Calculated properties

We ran r2SCAN on the hafnium vacancy in HfZrO4 [Pc] (atomically ordered alloy) (remark: v_Hf can rearrange into a lower defect) and found that its metastable ε(2-/3-) − E_v is 1.18 eV and its metastable ε(3-/4-) − E_v is 0.96 eV.
When the (10-1) face of AgHgVO4 [C2] (terminated by O over O, from the bulk band edges) is calculated with HSE06, the electron affinity χ is 4.7 eV.
We ran r2SCAN on the (111) face of BeP2 [P41212] (terminated by BeP2 over 3 P, from the bulk band edges) and found that its electron affinity χ is 4.3 eV.
When the (110) face of ZnTa2N4 [Fd-3m] (terminated by half a layer of N over half a layer of Ta, half a layer of N and ZnTaN2, from the bulk band edges) is calculated with r2SCAN, the electron affinity χ is 4.9 eV.
We ran r2SCAN on the (110) face of CuFeS2 [I-42d] (terminated by CuFeS2 over CuFeS2, from the bulk band edges) and found that its electron affinity χ is 5.6 eV.
When the (110) surface of BaBi3 [Pm-3m] (ending in half a plane of Bi over BaBi) is calculated with r²SCAN+rVV10, the surface energy per unit area is 0.5 J/m2.
When the (041) surface of NiAuF [Cmc21] (ending in half a plane of Ni over F) is calculated with r2SCAN, the work function Φ is 4.8 eV.
We ran r²SCAN with HSE06 band edges on F on O's site in Ba2CaC6O6N6 [R-3] (in equilibrium with the phases into which the crystal would decompose) (remark: further charges may be stable) and found that its defect formation energy at mid-gap is 2.43 eV.
We ran r²SCAN+U on the (111) face of Cs2KMn3F12 [C2/c] (terminated by CsF (out of CsF2) over F, CsF (out of CsF2) and F, from the bulk band edges) and found that its valence band maximum below the vacuum level is 6.2 eV.
We ran r²SCAN with HSE06 band edges on nickel on the indium site in In2TiO5 [Pnma] (4c site (0.17, 0.25, 0.74)) and found that its number of unpaired electrons (q = +1) is 0.00, its number of unpaired electrons (q = 0) is 1 and its number of unpaired electrons (q = -1) is 2.
When the (001) face of YSc2In3Se6 [C2/m] (terminated by half a layer of In over 3 Se, from the bulk band edges) is calculated with HSE06, the electron affinity χ is 3.0 eV.
We ran r²SCAN with HSE06 band edges on Sn on In's site in orthorhombic LaInO3 [Pnma] (in the growth that favours it most) (remark: further charges may be stable) and found that its defect formation energy at mid-gap is -0.65 eV.
When interstitial Sm in Sm2O2(CN2) [P-3m1] is calculated with r²SCAN with HSE06 band edges (remark: further charges may be stable; 4f levels left out), the ε(0/-) − E_v is 4.20 eV, the E_c − ε(0/-) is 0.85 eV, the ε(-/3-) − E_v is 4.42 eV and the E_c − ε(-/3-) is 0.63 eV.
When zirconium on the scandium site next to hydrogen at an interstitial site in C-type Sc2O3 is calculated with HSE06, the binding energy of the complex for Fermi level at the host's own trapped hole's level (positive if bound) is -0.21 eV, the binding energy of the complex for Fermi energy at mid-gap (positive if bound) is -0.21 eV, the binding energy of the complex for Fermi energy at the conduction band edge (positive if bound) is -0.06 eV and the binding energy of the complex for neutral defects (positive if bound) is 3.52 eV.
When a native oxygen interstitial in Ca6HfO8 [Fm-3m] is calculated with r²SCAN with HSE06 band edges, the number of unpaired electrons (q = +1) is 1, the number of unpaired electrons (q = 0) is 0.00, the number of unpaired electrons (q = -1) is 1 and the number of unpaired electrons (q = -2) is 0.00.
We ran r²SCAN+U on the (110) face of VB2O4 [C2/c] (terminated by O over B, from the bulk band edges) and found that its valence band maximum below the vacuum level is 5.3 eV.
We ran r2SCAN on the (100) surface of TlAgSe [Pnma] (ending in half a plane of Tl over AgSe, AgSe and 2 Tl) and found that its mean of the two principal surface stresses (tension positive) is 0.6 N/m.
When nickel on the scandium site in ScInS2 [R-3m] is calculated with r²SCAN with HSE06 band edges (remark: further charges may be stable), the number of unpaired electrons (q = -1) is 2 and the number of unpaired electrons (q = -3) is 0.00.
We ran r2SCAN on the (001) face of SrAuIn [Pnma] (terminated by Sr over Au) and found that its mean of the two principal surface stresses (tension positive) is 0.9 N/m.
We ran r²SCAN+rVV10 on the (110) face of LiNO3·3H2O [Cmcm] (terminated by H over OH) and found that its surface relaxation Δz of the outer H atoms (relative to the slab center, outward positive) is -0.02 Å.
When the (001) face of PbPt2O4 [P-1] (terminated by Pt over Pb and, on the other side, terminated by Pb over O) is calculated with r2SCAN, the surface energy averaged over both terminations is 1.36 J/m2 and the mean direction-averaged surface stress (tensile positive) is 0.3 N/m.
When the (01-18) face of calcite-type AlBO3 (terminated by O over AlBO, from the bulk band edges) is calculated with HSE06, the electron affinity χ is 0.9 eV.
We ran HSE06 on the cadmium vacancy next to the tellurium vacancy in zinc-blende CdTe [F-43m] (remark: shallow levels aren't counted) and found that its maximum stable charge is 2 e and its minimum stable defect charge q is 0 e.
When the (110) face of Ba2CePtO6 [Fm-3m] (terminated by 2 O over Ba2CePtO2) is calculated with r2SCAN, the surface energy per unit area is 1.7 J/m2.